First-principles data

r2SCAN gives a Ga atom (bonded to 5 O at 1.84 to 2.18 Å) in amorphous Ga-Zn mixed oxide with a molar Ga-to-Zn ratio of 5:1 (undefected host, quenched structure no. 2) (remark: such values missed their lab check; a learned potential made the glass; the sign means little, as η is near 1) a ⁷¹Ga C_Q of 15.4 MHz and a quadrupolar asymmetry parameter η_Q of 0.93.
HISS predicts that Ti(i) in β-trisilicon tetranitride (total magnetization (μB): 2 for q = 0, 1 for q = -1, metastable minimum for q = 0) (remark: one charge is never the lowest (negative U)) has a configuration coordinate displacement ΔQ for the 0/-1 transition of 2.97 amu^½ Å and a largest atom displacement on changing charge state, 0/-1 of 0.40 angstrom.
rev-vdW-DF2 predicts that Mo(NMe2)4 adsorbed on bare W(110) (adsorbed without dissociation, 0.88/nm²) (remark: the same calculation in r2SCAN+rVV10 missed its lab check; partly dissociated, with a bond stretched by over 18%; at best metastable, as a reacted form is lower in r2SCAN+rVV10) has an adsorption energy, defined as E(adsorbate/surface) − E(surface) − E(free adsorbate) of -4.34 eV.
r2SCAN predicts that a Ga atom (neighbours O at 1.81, 1.86 and 1.87 Å; nearest metal Ga at 2.69 Å; 1.21 Å from the defect) at an O vacancy (charge +1; the missing O was bonded to 3 Ga; nearest metals Ga at 1.2 Å, Ga at 1.8 Å, Ga at 3.3 Å, Ga at 3.6 Å and Ga at 3.6 Å) in amorphous In-Ga mixed oxide with a molar In-to-Ga ratio of 1:5 (remark: a learned potential made the glass; this form is never the stable one in HSE06) has a s-orbital spin population in the atom's PAW sphere of 0.060 electrons, a p-projected spin density integrated over the atomic PAW sphere of 0.058 electrons and a d contribution to the atomic spin moment inside the PAW sphere of 0.016 electrons.
rev-vdW-DF2 predicts that the band of the O-H stretch of OH bonded to Si (one mode per cell) at the reacting site after the step O-H* + MoO2Cl2 → O-MoO2Cl* + HCl on Si(100)-(2×1) with 0.5 ML OH and 0.5 ML H (one of each on every dimer, OH all on one side of the row) (in-plane cell area of 1.2 nm²) (remark: the product may have lower forms) has a harmonic frequency of 3655 cm-1.
r2SCAN gives an O atom (bonded to 2 In and 1 Ga; 3.11 Å from the defect) at an O vacancy holding one H (charge -1; as H on metal; the missing O was bonded to 4 In; nearest metals Ga at 1.6 Å, In at 2.2 Å, In at 2.3 Å, In at 2.6 Å and In at 3.7 Å) in amorphous In-Ga mixed oxide with a molar In-to-Ga ratio of 3:1 (remark: such values missed their lab check; a learned potential made the glass; it may ionize in a larger cell; metals trap two of the electrons, and in HSE06 such forms are almost never as stable as charge +1) a nuclear quadrupole coupling constant C_Q of ¹⁷O of 5.28 MHz and a quadrupolar asymmetry parameter η_Q of 0.31.
ωB97X-D3(BJ) predicts that gaseous ZrCl2(NMe2)2 (name: dichlorobis(dimethylamido)zirconium) has a shortest Zr–Cl bond length (central atom to ligand) of 2.374 angstrom, a longest Zr–Cl distance from the central atom to a ligand of 2.387 angstrom, a zirconium–nitrogen distance (centre to ligand) of 1.991 angstrom, a θ(Cl–Zr–Cl) of 113 degrees, a smallest Cl–Zr–N bond angle of 107 degrees and a largest ∠Cl–Zr–N of 111 degrees.
rev-vdW-DF2 gives CH2CHCHC adsorbate on NbSi2(10-12), Si-terminated (remark: this method missed its lab check) a formation energy referenced to gas-phase CH4 and H2 of 3.68 eV.
HSE06 on r2SCAN geometries predicts that an H on metal at an O vacancy holding two H (charge 0) in amorphous In-Ga-Zn-O (In:Ga:Zn = 1:1:4) (remark: such values missed their lab check, which had only other elements; a learned potential made the glass; some sites include a lasting rearrangement of the glass) has an arithmetic mean of the ²H C_Q magnitudes at 8 sites of 0.062 MHz, a min abs(C_Q) for ²H over 8 sites of 0.046 MHz, a maximum magnitude of the ²H quadrupolar coupling constant C_Q over 8 sites of 0.092 MHz and a 1σ dispersion in the magnitude of C_Q (e²qQ/h) for ²H over 8 sites of 0.015 MHz.
HSE06 + transition-state theory with a kT/h prefactor predicts that an O dangling bond (backed by one Ge) near the interface of GeO2 on Ge(001) (5.0 Å into the amorphous GeO2 from interface 2, total charge 0, reaction: O-H → bare O + H on a nearby anion) (remark: one path at one site in one model; not checked against measurements) has a log10 of the ZPE-corrected forward rate constant in s⁻¹ at 125 °C of -10.6 and a log10 of the ZPE-corrected forward rate constant in s⁻¹ at 400 °C of -0.7.
rev-vdW-DF2 predicts that MoO(NH2)Cl3* on the Mo/N-terminated β-Mo2N(001) surface (remark: this method missed its lab check) has a formation energy (reference states: Mo(s), HCl(g), NH3(g), H2O(g), H2(g)) of -6.94 eV.
LAK on r2SCAN geometries gives heavily phosphorus-doped Si3Ge (P-4m2, doping concentration 7.5 × 10²⁰ cm⁻³, 6.25% of the Ge sublattice) (ordered alloy, neutral dopants in a periodic supercell, undoped r2SCAN lattice parameters, without SOC) (remark: not checked against measurements; the sampled k-points may miss some valleys) an E_F − E_C of 0.372 eV.
r2SCAN with HSE06 band edges predicts that Cu(i) in hexagonal lanthanum sesquioxide (remark: a lower state may be missing) has a ZPL energy for hole capture by the -1 charge state of 3.86 eV, a d_FC (hole capture, initial charge state -1) of 1.08 eV, an average phonon energy for hole capture in charge state -1 of 49 meV, a Huang–Rhys factor S (lower bound, hole capture, q = -1) of 22.0, a classical NMP hole-capture barrier (initial charge state -1) of 1.79 eV and a photoluminescence linewidth at 300 K for recombination of a valence-band hole with the defect in charge state -1 of 0.63 eV.
HSE06 gives V(In) in bixbyite diindium trioxide (charge 0, spin 1/2, on the In site with 6 O at a mean 2.19 Å, about C2 symmetry, nucleus: In with 6 O at 2.10 to 2.31 Å, 4.47 Å from the atom with the most spin, mean of 2 alike) a ¹¹⁵In nuclear quadrupole coupling constant of 183 MHz, an electric field gradient asymmetry parameter of 0.61 and a N↑ − N↓ in the atom's Voronoi cell of 0.000 electrons.
PBEsol gives vacancy-assisted diffusion of substitutional palladium on cobalt sites in fluorite-type cobalt disilicide (path: the lowest for long-range travel) (remark: not checked against measurements) an activation energy for migration of 2.43 eV, a ΔV_m (> 0 if the migration barrier rises under compression) of 2.2 Å3, a lowest slope of migration energy vs. tensile biaxial strain in the (001) plane among hop orientations of -75 meV/%, a strain derivative of the migration barrier for biaxial strain in the (001) plane (tensile positive), maximum over orientations of 64 meV/%, a lower limit over orientations of the slope of hopping barrier versus tensile strain, uniaxial loading along [100] of -59 meV/% and an upper limit over orientations of the slope of hopping barrier versus tensile strain, uniaxial loading along [100] of 27 meV/%.
r2SCAN+rVV10 gives an unsupported 8-cation-layer (011) slab cleaved from ferroelectric o-ZrO2 (Pca21) (bulk polarization along c, N in place of O on the positive termination and H⁺ bound to the negative one, 1 of each per 38 Å² cell) (remark: not checked against measurements) an E_surf (mean of both faces, relative to the crystal and free NH3 and H2O at 0 K) of 2.03 J m-2, an E_rel w.r.t. bulk monoclinic P21/c, NH3(g) and H2O(g) at 0 K of 633.8 meV per cation and a bulk energy difference ΔE, parent phase minus monoclinic (P21/c) phase of 34.8 meV per cation.
LDA gives the layered Ruddlesden-Popper perovskite Sr4Ti3O10 ((001) film clamped to the lattice of SrMoO3, space group Aea2, the ideal Ruddlesden-Popper cell's axes a ≤ b) (remark: not checked against measurements) an average Ti polar off-centering along a of 0.066 angstrom, a polar displacement parallel to b averaged over titanium sites of 0.066 angstrom and a mean polar off-centring of titanium along the c axis of 0.000 angstrom.
r2SCAN with a full core hole predicts that an O atom (neighbours Ga at 1.86 Å (which has 4 O), Zn at 1.98 Å (4 O), In at 2.19 Å (6 O), In at 2.21 Å (5 O); 3.99 Å from the defect) at an O vacancy (charge 0; the missing O was bonded to 3 In and 1 Zn; nearest metals In at 1.7 Å, In at 1.9 Å, Zn at 2.2 Å, In at 2.7 Å and In at 3.5 Å) in amorphous In-Ga-Zn-O (In:Ga:Zn = 5:1:3) (convolved with a 1 eV broadening function, energies calibrated on the observed peak of ZnO) (remark: such values missed their lab check; a learned potential made the glass) has an onset energy of the oxygen K-edge NEXAFS spectrum at the 0.25 Mb level of 532.50 eV, an O K-edge absorption centroid position in the 528–548 eV window of 538.80 eV, an O K-edge XANES peak energy (peak 1 of 2) of 534.6 eV and an energy position of oxygen K-edge XANES peak 2 of 2 of 543.7 eV.
B2GP-PLYP-D3(BJ)//ωB97X-D3(BJ) gives the gas-phase dissociative electron attachment e⁻ + AlCl3(NCMe) → AlCl2(NCMe) + Cl⁻ (NCMe: acetonitrile) (remark: not checked against measurements) a 0 K thermochemical threshold energy of 1.78 eV.
rev-vdW-DF2 predicts that atomic O adlayer on Si-terminated Mo3Si(110) (in-plane cell area 1.35 nm²) (remark: the surface itself rearranges) has a Φ at 11.8 adsorbates per nm² of 5.89 eV, a layer-averaged Bader charge of the adsorbates at a surface density of 11.8 nm⁻² of -1.38 e, a Φ at 14.8 adsorbates per nm² of 6.33 eV, a layer-averaged Bader charge of the adsorbates at a surface density of 14.8 nm⁻² of -1.36 e, a Φ at 16.3 adsorbates per nm² of 6.20 eV and a layer-averaged Bader charge of the adsorbates at a surface density of 16.3 nm⁻² of -1.36 e.
PBEsol gives Cd on C's site in 3C-SiC (F-43m) (charge +4) (remark: from a small supercell, whose images affect the defect strongly) a direction-independent on-site spring constant k of cadmium of 9.9 eV/Å².
PBE0-D3(BJ)//ωB97X-D3(BJ) predicts that the reactant complex of the gas-phase abstraction RuCl4 + H → RuCl3 + HCl (doublet) (remark: not checked against measurements; a ground state's spin is unsure; spin-contaminated) has a relative enthalpy at 298 K (vs. separated reactants) of -145.1 kJ mol⁻¹.
HSE06 predicts that P(N) in AlN (aluminium nitride) (charge-state-specific ground-state geometry) (remark: not checked against measurements) has a variation in defect formation energy with Fermi level at the top of the valence band, charge state +1, isotropic volume change of -1.5% of 285 meV, a variation in defect formation energy with Fermi level at the top of the valence band, charge state +1, isotropic volume change of +1.5% of -278 meV, a ΔE_form (-2% biaxial strain, (001) plane, q = +1, E_F at VBM) of 589 meV, a ΔE_form (+2% biaxial strain, (001) plane, q = +1, E_F at VBM) of -545 meV, a strain-induced shift in formation energy for the lowest-energy defect orientation, uniaxial stress along [100], -1% strain, q = +1, E_F = E_VBM of 96 meV and a strain-induced shift in formation energy for the lowest-energy defect orientation, uniaxial stress along [100], +1% strain, q = +1, E_F = E_VBM of -98 meV.
ωB97M-V//r2SCAN+rVV10 predicts that the reaction OH* + aniline → NHPh* + H2O on methylated amorphous SiO2 (a model of SiOCH), with 2.8 Si-CH3 and 1.4 OH per nm² (1.45 nm² cell) (remark: not checked against measurements; one patch of a glass that a learned potential made; the slab may have a lower form) has an energy change of reaction from isolated reactants to adsorbed products of -0.31 eV, a reaction energy from the separated reactants to the separated products of 0.11 eV and a desorption energy of the gaseous by-product of 0.41 eV.
RPBE//rev-vdW-DF2 predicts that *SiH(CH3)3 → *Si(CH3)3 + *H on Ir(111) predosed with fluorine to 11.6 atoms nm⁻² (in-plane cell area 1.03 nm²) (remark: an adsorbed state may be short-lived) has an activation energy (E_a) relative to the adsorbed reactant state of 0.93 eV.
PBEsol gives a single W adatom on TiN(111), with a full layer of F in the places of the next N (unreacted with the surface) (remark: the same calculation in r2SCAN+rVV10 missed its lab check; rests on an intact structure that is metastable against reacting with the surface; an idealized termination) a binding energy relative to the free atom (positive = bound) of 0.08 eV.
TASK on r2SCAN geometries gives the CTB on (111) in BAs (boron monoarsenide) (F-43m) (rotational twin, periodic images 36 Å apart) (remark: not checked against measurements) a calculated energy gap E_g of the pristine crystal (no fault) of 1.590 eV.
HSE06-D3(BJ)//r2SCAN+rVV10 predicts that the reaction O-[C4H12NSi]* + Hf(NEtMe)4 → O-Hf(NEtMe)3* + [C4H12NSi]NEtMe (Hf(NEtMe)4 = tetrakis(ethylmethylamido)hafnium) at a full inhibitor layer of bis(dimethylamino)dimethylsilane (bound by SiMe2(NMe2)2 + H* → SiC4H12N* + C2H7N; 1.7 per nm²) on a-HfO2 slab with 6.7 surface OH per nm² (A = 1.19 nm² per cell) (remark: not checked against measurements; one patch of a glass that a learned potential made; other bonds change too) has an energy change of reaction from isolated reactants to adsorbed products of 0.12 eV and a reaction energy from the separated reactants to the separated products of -0.67 eV.
scalar-relativistic r2SCAN gives the indium–rhenium neutral-atom pair in isolation (lowest state found, referenced to the free atoms) (remark: not checked against measurements; lacks spin-orbit coupling, which matters here) a pair potential V(r) at r = 1.1 Å of 179.4 eV, a pair potential V(r) at r = 1.2 Å of 117.6 eV, a pair potential V(r) at r = 1.3 Å of 77.89 eV, a pair potential V(r) at r = 1.4 Å of 51.41 eV, a pair potential V(r) at r = 1.5 Å of 34.00 eV and a pair potential V(r) at r = 1.6 Å of 22.42 eV.
harmonic transition-state theory on rev-vdW-DF2 predicts that cleavage of Ir(PF3)2* into Ir(PF3)* and PF3* on IrSi(011) terminated by Si (axis convention b < a < c) (remark: this method missed its lab check on barriers) has a log10 of the forward rate coefficient in s⁻¹ at 200 °C of -0.6, a log10 of the forward rate coefficient in s⁻¹ at 300 °C of 1.7, a log10 of the forward rate coefficient in s⁻¹ at 400 °C of 3.3 and a log10 of the backward rate constant in site⁻¹ s⁻¹ at 300 °C and unit coverages of 6.1.
PBEsol gives wurtzite ZnO with Li on 25% of the cation sites and Ga on 25% of the cation sites (stress-free, one quasi-random Zn24Li12Ga12O48 cell, single domain) (remark: the same calculation in r2SCAN+rVV10 missed its lab check) a d33 of 12.3 pm/V, a d31 of -5.9 pm/V, a d15 of -12.9 pm/V and a d33,f of a substrate-clamped film along the c axis of 7.22 pm/V.
optB88-vdW on rev-vdW-DF2 geometries predicts that an ordered monolayer of the thiol C11H24S (R-SH → RS* + ½ H2, R = undecyl) on clean Au(111) (areal density 4.58 nm⁻², 1-molecule supercell) (remark: this kind of calculation missed its lab check; without the metal adatoms that real thiolates bind; such changes were mostly too negative; noisy by about 0.05 eV; without the herringbone reconstruction) has a work function change upon coating of -1.46 eV.